{"compound": "bare Ru(0001)", "system": "reaction Ru(tmm)(CO)3 → Ru(tmm)(CO)2* + CO* (Ru(tmm)(CO)3 = tricarbonyl(trimethylenemethane)ruthenium) at a full inhibitor layer of ethanethiol (bound by EtSH → C2H5S* + ½ H2; 6.3 per nm²), 1.57 nm² cell", "method": "r2SCAN+rVV10", "remark": "a spectator ligand has slipped on or left its metal; an unconfirmed saddle; the inhibitors move aside, over an unknown barrier", "Bader partial charge on the reacting C atom in the transition-state structure [e]": 0.70}